DFT results

We ran r2SCAN on a neutral In-on-Ag antisite defect (site 2 of 5) in Ag$_{14}$InSn (P4/mmm, tetragonal) (32-atom cell, chemical potentials of the pure elements) (remark: doubtful) and found that its E$_f$ is -0.13 eV. When Si substituting for S (site 1 of 3) in 6H-ZnS (substitution level 1/24) is calculated with r2SCAN, the substitution energy is 4.83 eV. When a neutral Ta-on-Mo antisite defect in Ta$_2$MoSe$_4$Te$_2$ (P3m1, trigonal) (36-atom cell, chemical potentials of the pure elements) is calculated with r2SCAN (remark: doubtful: it includes the strain energy of another functional's geometry), the E$_f$ is -0.08 eV. When a neutral Cu vacancy in AuAgCuIn3 (C2/m) (36-atom cell) is calculated with r2SCAN, the average outward relaxation of the first-neighbor shell around the defect is -0.067 Å and the displacement d$_{max}$ of the most displaced host atom is 0.205 Å. We ran r2SCAN on a (0 0 1)-oriented Mg$_2$CuAs$_2$O$_8$ surface (P-1, triclinic) (6.2-Å-thick slab) and found that its net spin moment is 0.08 μB/atom. We ran SevenNet-0 (machine-learned potential) on Sc$_3$RhPd$_2$Ga$_3$ (P-62m, hexagonal) and found that its incompressibility is 114 GPa. We ran HSE06 on a neutral Br-on-I antisite defect in Cu$_2$HgBr$_3$I (P1, triclinic) (supercell of 35 atoms) and found that its calculated widest DOS gap near the Fermi level E$_F$ is 1.563 eV and its calculated occupied-unoccupied gap is 1.563 eV. When a slab cut parallel to the (10-11) plane of Y$_4$Rh$_2$Au (thickness t ≈ 12 Å (ordered-cell indices), Lu substitution at the outermost Y sites) is calculated with HSE06, the calculated band gap is 0.00 eV.